DFT results

At the DD-PBE0 on HSE06 geometries level, an interstitial osmium atom in diamond cubic silicon (#227) (charge 0, spin 1, about Td symmetry, nucleus: Si with 4 Si at 2.32 to 2.35 Å, 4.78 Å from the atom with the most spin, mean of 4 alike) (remark: the isotropic part lacks core polarization) shows an isotropic hyperfine interaction with the ²⁹Si nucleus of 4.87 MHz and an A<sub>dip</sub>(²⁹Si) (A∥ = A<sub>iso</sub> + 2A_dip) of 0.27 MHz.